First-principles data

According to r2SCAN+rVV10, a sheet of BN (two layers, parallel, N over B) has a binding energy per unit area between the two layers of 0.320 J m-2.
According to DFT (LDA), a two-dimensional (2D) nanosheet of MoTe2 (two layers, turned 180°, Te over a hollow) has a binding energy per unit area between the two layers of 0.162 J m-2.
According to PET-MAD-S 1.6+D3(BJ) (machine-learned potential), a two-dimensional (2D) nanosheet of AsSbSe2Te (two layers, parallel, Se over As) has a binding energy per unit area between the two layers of 0.344 J m-2.
At the PET-MAD-S 1.6+D3(BJ) (machine-learned potential) level, a two-dimensional (2D) nanosheet of ZrSSe (two layers, turned 180°, S over Se) shows a binding energy per unit area between the two layers of 0.232 J m-2.
According to DFT (LDA), a two-dimensional (2D) nanosheet of WS2 (two layers, turned 180°, S over W) has a binding energy per unit area between the two layers of 0.204 J m-2.
At the DFT (LDA) level, a sheet of C (two layers, parallel, C over C) (remark: doubtful: it includes the strain energy of another functional's geometry) shows a binding energy per unit area between the two layers of 0.086 J m-2.
At the MACE-MPA-0+D3(BJ) (machine-learned potential) level, a two-dimensional (2D) nanosheet of BiSbTe3 (two layers, turned 180°, Te over Bi) shows a binding energy per unit area between the two layers of 0.479 J m-2.
According to PBE+D3(BJ), a two-dimensional (2D) nanosheet of Cd2AsI (two layers, parallel, I over As) has a binding energy per unit area between the two layers of 0.196 J m-2.
According to PET-OMat-S+D3(BJ) (machine-learned potential), a two-dimensional (2D) nanosheet of GaSe (two layers, turned 180°, Se over a hollow) has a binding energy per unit area between the two layers of 0.283 J m-2.
According to vdW-DF2, a two-dimensional (2D) nanosheet of YCl (two layers, parallel, Cl over Y) has a binding energy per unit area between the two layers of 0.295 J m-2.
According to PBE+D3(BJ), a two-dimensional (2D) nanosheet of In2TeSe (two layers, turned 180°, Se over In) has a binding energy per unit area between the two layers of 0.298 J m-2.
According to MACE-MPA-0+D3(BJ) (machine-learned potential), a two-dimensional (2D) nanosheet of GaInS2 (two layers, parallel, S over S) has a binding energy per unit area between the two layers of 0.207 J m-2.
According to PBE+D3(BJ), a two-dimensional (2D) nanosheet of SnS2 (two layers, turned 180°, S over S) has a binding energy per unit area between the two layers of 0.186 J m-2.
According to PBEsol+D3, a two-dimensional (2D) nanosheet of InTe (two layers, parallel, Te over a hollow) has a binding energy per unit area between the two layers of 0.324 J m-2.
According to PBE+D3(BJ), a two-dimensional (2D) nanosheet of InSe (two layers, turned 180°, Se over Se) has a binding energy per unit area between the two layers of 0.189 J m-2.
According to PBE+D3(BJ), a two-dimensional (2D) nanosheet of WSeTe (two layers, parallel, Te over a hollow) has a binding energy per unit area between the two layers of 0.587 J m-2.
According to rVV10, a two-dimensional (2D) nanosheet of BiSnSbTe4 (two layers, turned 180°, Te over Bi) has a binding energy per unit area between the two layers of 0.400 J m-2.
At the PBE+D3(BJ) level, a sheet of CdCl2 (two layers, parallel, Cl over Cl) shows a binding energy per unit area between the two layers of 0.121 J m-2.
According to SevenNet-l3i5+D3(BJ) (machine-learned potential), a two-dimensional (2D) nanosheet of Sb2Se2Te (two layers, parallel, Se over Se) has a binding energy per unit area between the two layers of 0.443 J m-2.
According to PET-OMAD-S+D3(BJ) (machine-learned potential), a two-dimensional (2D) nanosheet of SiSSe (two layers, parallel, Se over S) has a binding energy per unit area between the two layers of 0.346 J m-2.
According to PBE+D3(BJ), a two-dimensional (2D) nanosheet of PtSe2 (two layers, parallel, Se over Pt) has a binding energy per unit area between the two layers of 0.444 J m-2.
At the r2SCAN+D3(BJ) level, a sheet of SnSSe (two layers, parallel, Se over S) shows a binding energy per unit area between the two layers of 0.168 J m-2.
At the PET-OMAD-S+D3(BJ) (machine-learned potential) level, a sheet of CdI2 (two layers, parallel, I over Cd) shows a binding energy per unit area between the two layers of 0.349 J m-2.
At the SevenNet-l3i5+D3(BJ) (machine-learned potential) level, a two-dimensional (2D) nanosheet of GeSSe (two layers, parallel, Se over Se) shows a binding energy per unit area between the two layers of 0.347 J m-2.
According to PBE+D3(BJ), a two-dimensional (2D) nanosheet of WSTe (two layers, turned 180°, S over Te) has a binding energy per unit area between the two layers of 0.401 J m-2.
At the PBE+D3(BJ) level, a two-dimensional (2D) nanosheet of WSSe (two layers, turned 180°, Se over a hollow) shows a binding energy per unit area between the two layers of 0.503 J m-2.
According to PET-OMat-S+D3(BJ) (machine-learned potential), a two-dimensional (2D) nanosheet of BiSbSe2Te (two layers, parallel, Se over Te) has a binding energy per unit area between the two layers of 0.358 J m-2.
At the SevenNet-l3i5+D3(BJ) (machine-learned potential) level, a two-dimensional (2D) nanosheet of BiSbSe3 (two layers, parallel, Se over Se) shows a binding energy per unit area between the two layers of 0.203 J m-2.
According to PBE+D3(BJ), a two-dimensional (2D) nanosheet of InS (two layers, parallel, S over a hollow) has a binding energy per unit area between the two layers of 0.289 J m-2.
At the BLYP+D3(BJ) level, a two-dimensional (2D) nanosheet of In2SeS (two layers, turned 180°, S over Se) shows a binding energy per unit area between the two layers of 0.357 J m-2.
At the PET-OMAD-S+D3(BJ) (machine-learned potential) level, a two-dimensional (2D) nanosheet of MoS2 (two layers, turned 180°, S over Mo) shows a binding energy per unit area between the two layers of 0.842 J m-2.
At the PBE+D3(BJ) level, a two-dimensional (2D) nanosheet of PtSSe (two layers, parallel, S over S) shows a binding energy per unit area between the two layers of 0.564 J m-2.